amorphous HfO2 bearing 6.7 OH groups per square nanometer, surface O atom (bonded to 4 Hf; 3.5 Å below the surface's top heavy atom) by r²SCAN on r²SCAN+rVV10 geometries (remark: one small patch, and a learned potential made the glass) -> O Bader charge (ground state) -1.30 e, q_Bader(O) with the core hole (hole charge included) -0.80 e
SiO2(101) (α-cristobalite, single SiOH: 4.9 nm⁻²), O atom (in C6H18N3O3Sn; bonded to H and O; donating an H bond to O) of the adsorbed product of the step O-Sn(NMe2)3* + O3 → O-Sn(NMe2)2(NMeCH2-OOOH)* (earlier: Sn(NMe2)4 binds at O-H and loses NMe2 as HNMe2), coverage = 0.61/nm2 by r²SCAN on r²SCAN+rVV10 geometries (remark: the product may have lower forms; less sure, as electrons probably drifted into a level that the hole pulls down) -> q_Bader(O) with the core hole (hole charge included) -0.39 e, increase in the adsorbate's Bader electron population with the core hole (an overestimate of the charge transfer) 0.10
monoclinic indium gallium zinc oxide (InGaZnO4) [#10], pair made of zinc-site magnesium and the gallium vacancy (Mg_{Zn}–V_{Ga}), ordered rows of gallium and zinc, defect charge -3 by r2SCAN -> Bader charge of one O atom 1.4 Å from the defect center -1.33 e, Bader charge of one O atom 1.8 Å from the defect center -1.37 e, Bader charge of one Zn atom 2.7 Å from the defect center 1.34 e, partial charge q from Bader analysis of one O atom 2.8 Å away from the defect center, the lower in signed value of 2 types there -1.38 e, Bader charge of one O atom 2.8 Å from the defect center (higher value of the 2 types at that distance) -1.26 e, mean Bader charge on 2 Ga atoms at 2.8 Å from the defect centre 1.91 e
clean α-Al2O3(0001), surface O atom (bonded to 3 Al, and to Zn of the adsorbate; 0.2 Å below the adsorbate-free surface's top heavy atom) beside intact adsorbed ZnEt2, coverage = 0.73/nm2 by r²SCAN on r²SCAN+rVV10 geometries (remark: at best metastable, as a reacted form is lower) -> O Bader charge (ground state) -1.59 e, q_Bader(O) with the core hole (hole charge included) -0.94 e
Mo(110)-(2×1) with 0.5 ML of O in threefold hollow sites, surface O atom (bonded to 3 Mo, and to Si of the adsorbate; 0.1 Å above the adsorbate-free surface's top heavy atom) beside intact adsorbed SiMe2(NMe2)2, coverage = 0.89/nm2 by r²SCAN on r²SCAN+rVV10 geometries -> O Bader charge (ground state) -1.28 e, q_Bader(O) with the core hole (hole charge included) -0.86 e
β-gallia [#12], pair made of the gallium vacancy and the oxygen vacancy (V_{Ga}–V_{O}), -1 charge state, on the 4-fold Ga (Ga–O 1.84–1.87 Å), 4-fold Ga (Ga–O 1.84–1.87 Å), 3-fold O (O–Ga 1.84–1.94 Å) and 4-fold Ga (Ga–O 1.84–1.87 Å) sites by r2SCAN -> Bader charge of one O atom 3.4 Å from the defect center -1.28 e, mean Bader charge on 2 O atoms at 3.9 Å from the defect centre -1.29 e, Bader charge of one O atom 5.6 Å from the defect center -1.26 e, mean Bader charge on 2 Ga atoms at 5.6 Å from the defect centre 1.94 e, Bader charge of one O atom 6.5 Å from the defect center -1.30 e
B4 zinc(II) oxide, pair made of oxygen-site sulfur and the zinc vacancy (S_{O}–V_{Zn}), charge -2, atom: O with 3 Zn at 1.88 to 1.89 Å, 2.3 Å from the defect by r2SCAN -> net Bader charge on O in the ground state -1.25 e, Bader charge difference Δq of O (defective minus pristine crystal) 0.02 e
monoclinic hafnium zirconate (HfZrO4) [#7], oxygen vacancy (V_{O}), polar orthorhombic phase, alternating Hf/Zr (001) layers, charge state +2, O site coordinated by 2 Hf (2.04–2.14 Å) and 1 Zr (2.17 Å) by r2SCAN -> Bader charge of one O atom 2.2 Å from the defect center -1.36 e, Bader charge of one Hf atom 2.3 Å from the defect center 2.60 e, Bader charge of one Hf atom 2.4 Å from the defect center 2.61 e, Bader charge of one Zr atom 2.4 Å from the defect center 2.63 e, Bader charge of one O atom 2.4 Å from the defect center -1.35 e, Bader charge of one O atom 2.5 Å from the defect center -1.34 e